1. VTa<sub>3</sub> [P4/mmm]: vdW-DF3-opt2 cell volume per atom 17 Å³/atom
2. ScBiSbInO<sub>6</sub> [R3], under 8 GPa pressure: GGA-PBEsol lowest Γ-point phonon frequency excluding acoustic modes (imaginary reported as negative) 94.54 1/cm, ⟨ε<sub>∞</sub>⟩ 6.274, polarization-averaged long-wavelength refractive index 2.505, refractive index difference n<sub>e</sub> − n<sub>o</sub> -0.120
3. RbCaSbCl<sub>6</sub> [P312]: r²SCAN0 cell volume per atom 34 Å³/atom
4. Ti<sub>4</sub>WV<sub>3</sub>C<sub>4</sub> [R3m]: HSE06 hybrid DFT electronic density of states near the Fermi level (within about 0.4 eV) 0.483 states/eV per atom